DFT results

Within MACE-MPA-0 (machine-learned potential), BiLiNiRh in F-43m, No. 216 is found to have a compression modulus of 101 GPa.
Within DFT (PBEsol), Hf8N5 in P-4m2, No. 115 ([001] axis strained uniaxially by +2.4%) is found to have a mean density of states in a window of roughly ±0.4 eV centred on E_F of 0.426 states/eV per atom and a σ (uniaxial, tension positive) of 6.999 GPa.
Within SevenNet-l3i5 (machine-learned potential), ordered In0.5Ga0.25Al0.25N in P-4m2, No. 115 (remark: without LO-TO splitting) is found to have a highest Γ-point phonon frequency of 663 1/cm.
C2Ge2Si3Zr in R3m, No. 160 (at a pressure of 12 GPa) was studied in DFT (PBEsol), where its mean density of states in a window of roughly ±0.2 eV centred on E_F equals 0.347 states/eV per atom.
tantalum ditelluride in P63/mmc, No. 194 was studied in r²SCAN+rVV10 (remark: without LO-TO splitting), where its highest Γ-point phonon frequency equals 218 1/cm.
manganese silicon nitride in Pna21, No. 33 (+0.5% (010) biaxial strain) was studied in DFT (PBEsol), where its reciprocal of the direction-averaged inverse hole effective mass equals 1.223 m_0, its maximum site-projected spin moment equals 3.916 μB, its E_strain equals 0.514 meV per atom and its average in-plane stress (σ_xx + σ_yy)/2 (tensile > 0) equals 1.737 GPa.
Al2Ga4InN8Y in Pm, No. 6 ([100] axis strained uniaxially by +2.4%) was studied in DFT (PBE), where its reciprocal of the direction-averaged inverse hole effective mass equals 0.857 m_0.
MoO6Re in P4/mmm, No. 123 ([100] axis strained uniaxially by +1%) was studied in r2SCAN meta-GGA, where its mean density of states in a window of roughly ±0.2 eV centred on E_F equals 0.158 states/eV per atom, its E_strain equals 2.534 meV per atom and its σ (uniaxial, tension positive) equals 5.963 GPa.
AgInCr4Se8 in F-43m (-1.5% biaxial strain in the (111) plane) was studied in DFT (PBEsol), where its lattice constant a equals 10.59 Å, its mass density equals 5.954 g cm⁻³, its nearest-neighbor distance averaged over all atoms equals 2.498 Å, its min. Ag–1NN distance equals 2.537 Å, its distance from Ag to its farthest first-shell neighbor equals 2.541 Å and its lattice strain perpendicular to the (111) planes equals 1.414 %.
Within rev-vdW-DF2, F2HNa3 in C2/m, No. 12 ([100] axis strained uniaxially by +1.6%) is found to have a conduction-band effective mass of 1.03 m_0.
Within DFT (PBE), Ba2O9SrZr3 in P-3m1, No. 164 is found to have a conduction-band effective mass of 0.50 m_0.
yttrium scandate in R-3, No. 148 was studied in MACE-MPA-0 (machine-learned potential), where its elastic stiffness c44 equals 70.94 GPa, its Poisson's ratio (Voigt–Reuss–Hill average) equals 0.300, its longitudinal acoustic velocity (polycrystalline average) equals 7.322 km s⁻¹, its polycrystalline transverse sound velocity equals 3.917 km s⁻¹ and its Θ_D (elastic) equals 549.1 K.